Computed values

α-cristobalite SiO$_2$(101) slab bearing 4.9 NH$_2$ per square nanometer of surface, band of the symmetric N-H stretch of NH2 bonded to Hf and Si (one mode per cell) at the reacting site after the step N-H* + HfCl4 → N-HfCl3* + HCl, 1.6 nm² cell by DFT (PBEsol) (remark: not checked against measurements; one of several forms of this termination; the product may have lower forms; rough, from few k-points) => infrared intensity (per cell, summed over both in-plane directions) 190 km/mol
Si(001)-2×1 with all other surface sites capped by H, band of the antisymmetric Si-H stretch of SiH3 bonded to Ge (4 modes per cell) at the reacting site after the step Si2H6(g) → SiH3* + SiH3* (at neighbouring atoms of two dimers in one row (bare Ge and bare Ge)), 2.4 nm² cell by DFT (PBEsol) (remark: not checked against measurements; the product may have lower forms) => infrared intensity (per cell, field normal to the surface) 14 km/mol